Calculations on tetragonal Mo2SrP2 in I4/mmm with r²SCAN yield a theoretical bandgap of 0.00 eV.
Calculations on monoclinic BiI2Cl in C2/m with HSE yield a theoretical bandgap of 2.56 eV.